DFT results

Crystal, Space group, System, Functional, Result
hexagonal Mn3LaGe2, "P63/mmc, no. 194", "Mn-site Cu (7-fold site), Cu doping level: 16.7%", r2SCAN+rVV10, density of states N(E) averaged over approximately E_F ± 0.4 eV 0.756 states/eV per atom; spin polarization ratio near the Fermi energy -42.50 %; total magnetic moment per cell 18.73 μB; highest spin magnetic moment among all atomic sites 4.149 μB
(010) orthorhombic Mo2WVSi8 surface, "Cmm2, no. 35", d_slab = 3.9 Å, r2SCAN, mean nearest-neighbor separation 2.462 Å; distance between the top and bottom atomic planes of the slab 2.440 Å; shortest interatomic contact 2.402 Å